DFT results

orthorhombic zinc silicon nitride (space group Pna21, no. 33), pressure: 5 GPa; LDA; enthalpy difference with respect to the R3m structure: -322.3 meV atom⁻¹
hexagonal indium monotelluride (space group P-6m2, no. 187), pressure: 1.5 GPa; LDA (remark: doubtful: it includes the strain energy of another functional's geometry); enthalpy difference with respect to the R3m structure: 0.96 meV atom⁻¹